First-principles data

| compound | space group | method | result |
|---|---|---|---|
| KAuF5 | P-1 | DFT (r2SCAN) | calculated direct gap Eg,dir with spin-orbit coupling included 1.84 eV |
| Ni2B | Pnma | DFT (r2SCAN) | real part of the dielectric constant at a wavelength of 633 nm -2.4; imaginary permittivity ε″ at 633 nm 25 |
| NbW4Ir5 | P4/mmm | DFT (r2SCAN) | 4d orbital population per Nb atom (occupied states) 4.2; occupied Nb 4d band center relative to the Fermi level -2.52 eV; 5d orbital population per W atom (occupied states) 4.9; occupied W 5d band center relative to the Fermi level -3.28 eV; 5d orbital population per Ir atom (occupied states) 7.8; occupied Ir 5d band center relative to the Fermi level -3.58 eV |
| Tl2LaNpSe4 | P2/m | r2SCAN+rVV10 | splitting between the top valence band and the next same-spin band 0.25 eV |
| CsPbF5 | Imma | r2SCAN shifted to the HSE06 gap | na(589 nm) 1.48; refractive index at 589 nm for light polarized along b 1.52; refractive index nc at 589 nm 1.53 |
| BaCo3(P2O7)2 | P21/c | r2SCAN+U | 5p orbital population per Ba atom (occupied states) 6.0; centre of gravity of the occupied Ba 5p states with respect to the top of the valence band -10.70 eV; 3d orbital population per Co atom (occupied states) 7.2; centre of gravity of the occupied Co 3d states with respect to the top of the valence band -2.31 eV; 3p orbital population per P atom (occupied states) 1.1; centre of gravity of the occupied P 3p states with respect to the top of the valence band -6.00 eV |
| TaRhCu | Imm2 | DFT (r2SCAN) | Ta 5d partial density of states at the Fermi level per eV per Ta atom 0.88; Rh 4d partial density of states at the Fermi level per eV per Rh atom 0.49; Cu 3d partial density of states at the Fermi level per eV per Cu atom 0.11 |
| AlB2-type CaSi2 | - | DFT (r2SCAN) | plasma frequency ωp 6.20 eV; vF,rms 7.68 ×10⁵ m/s; bulk resistivity × electron mean free path 10.4 ×10⁻¹⁶ Ω m²; min. plasma freq. 3.67 eV; maximum Drude plasma frequency 7.14 eV; resistivity scaling figure of merit ρλ for the best axis 7.96 ×10⁻¹⁶ Ω m² |
| Sn3As2Te2S4 | R-3m | r2SCAN+rVV10 | ab-plane hole mass 0.18 m_e; mh* along c 0.25 m_e |
| Ba8Y3Pt4O18 | Pm-3m | hybrid DFT (HSE06) | max abs(m) in Pt atomic spheres 0.15 μ_B |
| V5Cr4 | I4/mmm | DFT (r2SCAN) | EFG Vzz (Cr) 0.40 ×10²¹ V/m²; Cr quadrupolar asymmetry parameter ηQ 0.72; magnitude of e²qQ/h at the Cr site 1.46 MHz; frequency of the uppermost Cr NQR line 0.789 MHz |
| K3LiAuO4 | C2/c | DFT (r2SCAN) | formation energy -1.24 eV/atom |